Calculated properties

formula & symmetry & theory & result \\
\hline
Y2Cr2S5 & Pbca, No. 61 & r2SCAN+rVV10 & maximum local magnetic moment 3.39 μB; energy gain of the FM state over the most stable alternative spin configuration -23.6 meV per magnetic atom \\
(ClF6)(BF4) & P4/n, No. 85 & diffusion Monte Carlo on cohesion (with LDA's fixed nodes) & atomisation energy per atom calculated with diffusion QMC 2.57 eV atom⁻¹ \\
PbFe4TeO9 & Pmc21, No. 26 & r2SCAN+U & mean atomic volume 13.6 Å³/atom \\
CoNbF6 & C2/c, No. 15 & r2SCAN+U & theoretical density 4.20 g/cm3; energy above the convex hull of competing phases 44 meV per atom \\